Calculated properties

* TeAsI [#11], (100)-plane biaxial strain: +2.4%: HSE06+D3 electron effective mass 0.28 mₑ
* Sr4SnGeO8 [Cmmm]: MS0 electron effective mass 0.39 mₑ
* BaLi4Bi2 [R-3m]: r2SCAN electron effective mass 0.39 mₑ
* CsZn2I5 [C2]: HSE06 electron effective mass 0.37 mₑ